Crystal, Space group, Case, Theory, Remark, Result
ZrTiN2, P2/m, "Hf substituting for Zr (site 3 of 3), 25% Hf", RPBE, -, density of states within about 0.4 eV of the Fermi energy 0.379 states/eV per atom
ordered Sn₀.₅Ge₀.₂₅Si₀.₂₅, "P3m1, no. 156", -, r2SCAN, -, density of states within about 0.4 eV of the Fermi energy 0.124 states/eV per atom
CrMoCN, "Pmm2, no. 25", "neutral oxygen interstitial (Oᵢ), 32 atoms/cell", PBE, -, density of states within about 0.4 eV of the Fermi energy 0.454 states/eV per atom; spin polarisation near the Fermi level 2.05 %; highest spin moment of any atom 0.148 μ_B
HfZr2TiSe8, P2/m, -, rev-vdW-DF2, -, density of states within about 0.4 eV of the Fermi energy 0.222 states/eV per atom
WC, Fm-3m, -, PBEsol, -, density of states within about 0.4 eV of the Fermi energy 0.489 states/eV per atom
Co₂PtNi₉, "P4/mmm, no. 123", -, PBEsol, -, density of states within about 0.4 eV of the Fermi energy 1.407 states/eV per atom; spin polarisation near the Fermi level -68.50 %; highest spin moment of any atom 1.867 μ_B
Heusler VFe₂Sn, -, -, PBEsol, not the ground state, density of states within about 0.4 eV of the Fermi energy 1.018 states/eV per atom; spin polarisation near the Fermi level 41.73 %; highest spin moment of any atom 0.582 μ_B
TiPtSe₄, "P3̄m1, no. 164", "neutral selenium vacancy (V_Se) (next to 3 Pt), 24 atoms/cell", r2SCAN+rVV10, -, density of states within about 0.4 eV of the Fermi energy 0.325 states/eV per atom
ZrSiC₂, "Pmc2₁, no. 26", -, PBE, -, density of states within about 0.4 eV of the Fermi energy 0.058 states/eV per atom
2H-NbSe₂, -, "neutral selenium interstitial (Seᵢ), 24 atoms/cell", PBE+D3(BJ), -, density of states within about 0.4 eV of the Fermi energy 0.471 states/eV per atom
A15 Nb₃Pb, -, "neutral lead vacancy (V_Pb), 32 atoms/cell", PBEsol, -, density of states within about 0.4 eV of the Fermi energy 1.203 states/eV per atom
orthorhombic TiNiSi, "Pnma, no. 62", -, PW91, -, density of states within about 0.4 eV of the Fermi energy 0.553 states/eV per atom
rock-salt ZnS, Fm-3m, -, AM05, doubtful, density of states within about 0.4 eV of the Fermi energy 0.097 states/eV per atom
Ti₆SeS₅, "P6̄m2, no. 187", -, PBEsol, "doubtful: the average over energy may be far from the value at the Fermi level itself, and can even change the other way", density of states within about 0.4 eV of the Fermi energy 0.566 states/eV per atom
PdTaNbS₆, "Cm, no. 8", "neutral sulfur vacancy (V_S) (site 2 of 6), 27 atoms/cell", PBE+D3(BJ), -, density of states within about 0.4 eV of the Fermi energy 0.275 states/eV per atom
IrPt₃, "Pm3̄m, no. 221", -, PBEsol, -, "density of states within about 0.4 eV of the Fermi energy 1.406 states/eV per atom; intraband plasma frequency ω_p (isotropic average) 8.229 eV; bulk resistivity × MFP, directional mean 4.041 10⁻¹⁶ Ω m²; enthalpy of mixing ΔH_mix with respect to pure Fm3̄m platinum and Fm3̄m iridium 77.31 meV per atom"